Calculated properties

An O atom (neighbours Ga at 1.83 Å (which has 4 O), Ga at 1.86 Å (3 O), Zn at 1.97 Å (4 O); 3.02 Å from the defect) at an O vacancy (charge 0; the missing O was bonded to 1 In, 1 Ga and 1 Zn; nearest metals Zn at 1.3 Å, Ga at 2.0 Å, In at 2.4 Å, Ga at 3.2 Å and Ga at 3.5 Å) in amorphous InGaZnO4 (cooled at 270 K/ps) was studied in LAK on r2SCAN geometries (remark: such values missed their lab check; a learned potential made the glass), where its ¹⁷O quadrupole coupling C_Q (eQV_zz/h) equals 3.34 MHz and its η_Q equals 0.48.

C at the Σ7 [1̄11] symmetric tilt boundary with a (321) boundary plane in bcc Mo (1 solute atom per 0.93 nm²) was studied in DFT (PBEsol) (remark: only its sign in r2SCAN was checked against measurements), where its Δ(2γ_int) per solute atom in the Rice-Wang model, solute at its most stable site on either fracture surface (negative = embrittling) equals 0.37 eV.

Within B3LYP-D4/C-PCM with no outer waters, [PO₄]³⁻ dissolved in water (tetrahedral configuration, multiplicity 1) is found to have a zero-point vibrational energy of 36.1 kJ mol⁻¹, a harmonic vibrational frequency for symmetric stretching of the bonds to phosphorus of 884 1/cm and a ligancy of P of 4.

Within r2SCAN + T-matrix and Boltzmann transport, chlorine at the arsenic position (Cl_As) in cubic gallium monoarsenide (BTE-RTA, T = 300 K, q = +2, n_def = 1e20 cm⁻³, carrier-phonon scattering not included) (remark: this method missed its lab check on dopants that give free carriers; the defect's scattering is probably a little low; rough, as a distortion around the defect is nearly unstable) is found to have a ν at 50% cumulative κ_L of 1.6 THz and a phonon MFP at 50% thermal conductivity accumulation of 61 nm.

W(100) with one W atom 3.1 Å below the surface replaced by I was studied in r2SCAN+rVV10 on rescaled rev-vdW-DF2 geometries (remark: the same calculation in rev-vdW-DF2 missed its lab check on pure metals), where its E_f(I_W) vs. HI(g) − 0.5 H₂(g) and solid W equals 5.16 eV and its impurity segregation energy, E(this site) − E(same site type 4.6 Å deep) equals -0.62 eV.

Within r2SCAN ΔSCF on r2SCAN+rVV10 geometries, a C atom (in C2H5S; bonded to 2 H, C and S) of reacted EtSH (split into C2H5S (on Si) and H (on Si)) on bare (100)-oriented silicon surface with asymmetric dimers in a primitive (2×2) pattern (at a coverage of 0.85/nm²) (remark: its lab check passed, but had no case like this; other products may be lower) is found to have a binding energy E_b of the carbon 1s level with respect to the vacuum level of the surface without adsorbates (calibrated to one measured line) of 290.19 eV.

C on O's site in a stack of amorphous Al2O3 between Mo(110) electrodes (7.9 Å from the electrode's outer plane at interface 1, in the amorphous Al2O3, at a site bonded to 3 Al, 8.9×10¹³ per cm²) was studied in DFT (r2SCAN) (remark: one site in one model; includes another atom's leaving its site), where its Bader charge transfer from defect to electrode, in electrons gained by the electrode equals -0.28, its net Bader charge of the C atom equals -2.32 e and its distance from the C atom to its nearest bonded neighbour, Al equals 1.91 angstrom.

Within scalar-relativistic r2SCAN, an isolated pair of neutral Sr and Mo atoms (lowest electronic state found) is found to have an energy of the highest occupied orbital at an internuclear distance of 0.3 Å of -4.24 eV, an energy of the highest occupied orbital at an internuclear distance of 0.4 Å of -1.25 eV, an energy of the highest occupied orbital at an internuclear distance of 0.45 Å of -5.50 eV, an energy of the highest occupied orbital at an internuclear distance of 0.5 Å of -6.11 eV, an energy of the highest occupied orbital at an internuclear distance of 0.6 Å of -5.87 eV and an energy of the highest occupied orbital at an internuclear distance of 0.7 Å of -6.01 eV.

gaseous Co(O)H2⁻ (triplet, anion of: dihydridooxocobalt) was studied in ωB97M-V//ωB97X-D3(BJ) (remark: a ground state's spin is unsure), where its quintet-state electronic energy with respect to the triplet state equals 0.03 eV.

the aqueous cleavage of the Si-N bond of Si(SiH3)(NH2)2-NHSiH3 (a cluster model of silicon-rich nitride) by water (helped by H3PO4) (3 further explicit waters, etchant at 1 mol/L, associative path) was studied in ωB97M-V/C-PCM//B3LYP-D4 (remark: this method missed its lab check; the change with temperature is unreliable; probably overstates the barrier, as another protonated group would leave first; ωB97M-V's Si-N barriers are far below those from measured etch rates), where its log10 of the reaction rate per bond in 1/s from the Eyring equation at 80 °C with 1 M etchant equals 3.3 and its log10 of the reaction rate per bond in 1/s from the Eyring equation at 160 °C with 1 M etchant equals 4.9.

A Zn atom (bonded to 4 O; 3.70 Å from the defect) at interstitial H (charge +1; as a hydroxyl; nearest metals Zn at 2.5 Å, Zn at 2.6 Å, Zn at 2.6 Å, Zn at 2.7 Å and Zn at 2.7 Å) in amorphous InZnO_x (In/Zn = 1/1) was studied in DFT (r2SCAN) (remark: such values missed their lab check; a learned potential made the glass; the structure isn't a minimum in HSE06; includes a lasting rearrangement of the glass), where its ⁶⁷Zn quadrupolar coupling constant C_Q equals -31.6 MHz and its η_Q equals 0.48.

CH₃NH₂* → CH₃* + NH₂* on Al-terminated Al₃Ta(110) was studied in harmonic transition-state theory on r2SCAN+rVV10//rev-vdW-DF2 (remark: the same calculation in rev-vdW-DF2 missed its lab check on barriers), where its log10 of the forward rate constant in s⁻¹ at 200 °C equals -4.2, its log10 of the forward rate constant in s⁻¹ at 300 °C equals -1.0, its log10 of the forward rate constant in s⁻¹ at 400 °C equals 1.4, its log10 of the reverse rate constant in s⁻¹ at 300 °C, per site at unit coverages equals -9.7 and its log10 of the reactive sticking coefficient at 300 °C equals -7.7.

the aqueous equilibrium C4H6O5 ⇌ C4H5O5⁻ + H⁺ (ligand, in any protonation state: L-malate) was studied in ωB97M-V/SMD//B3LYP-D4 with 12 explicit outer waters plus a DLPNO-CCSD(T) correction found without them (remark: the method's mean absolute error on like measurements is 1.0 log units), where its pKa value at 25 °C equals 6.7.

Within PBEsol on r2SCAN+rVV10 geometries, TiO₂ in the rutile structure with Ti partially replaced by Al and V (1 and 1, respectively, in 8 formula units) (stress-free P1 cell, most stable atomic arrangement found, axes from the ideal rutile unit cell (a ≤ b)) (remark: this method missed its lab check) is found to have a clamped-ion permittivity ε_∞,a of 6.53, a bb component of the electronic dielectric tensor of 6.63 and an ε_∞ along c of 7.67.

Within r2SCAN+rVV10, (Sr_Hf, V_O) defect pair at the 180° domain wall parallel to (010) in the polar orthorhombic Pca2₁ phase of HfO₂ (tetragonal distortion in antiphase across a Pbca-like boundary, polar layers not offset, net charge 0, pair at nonpolar parent coordinates (0, 0, 0) and (0.25, -0.25, -0.25), O site of coordination number 3, 53 Å² of boundary per pair) (remark: the defect changes its form as the wall passes) is found to have a smallest Sr bond length, most stable domain-wall configuration of 2.38 angstrom and a Bader atomic charge of Sr in the minimum-energy configuration at the domain wall of 1.59 e.

The reaction Si-O + NH3 → Si-NH2 + H-O of one molecule with one Si-O bond in Si₃₀C₁₀O₅₅H₃₀ supercell representing OSG (SiCOH) with 1 terminal methyl per 3 Si (molecule alongside, prior to cleavage of one 1.62 Å bond chosen for its low-lying saddle point, between the attacked Si (bonded to 4 O) and the leaving O (bonded to 2 Si, angle at O 122°)) was studied in r2SCAN+rVV10 (remark: the glass is a bond-switching model; the starting state may be no true minimum), where its distance between the attacked Si and the leaving O equals 1.62 angstrom, its d(Si–N) between the attacked atom and the N from the molecule equals 5.08 angstrom, its distance d(N–H) between the molecule's N and the H being transferred equals 1.02 angstrom and its internuclear distance r from the migrating H to the leaving-group O equals 4.27 angstrom.